Computed values

Sr2CuO4 in I4/mmm, #139 by r2SCAN (remark: metallic, and in good metals electrons carry most of the heat) => electronic thermal conductivity from the Wiedemann–Franz law at 300 K 23 W/m·K, bulk-to-shear modulus ratio 1.81, P-wave velocity VP 6.16 km s⁻¹, transverse acoustic velocity 3.48 km s⁻¹, mean sound speed 3.87 km s⁻¹, Debye temperature (ΘD) 490 K, lower limit of lattice thermal conductivity 1.3 W/m·K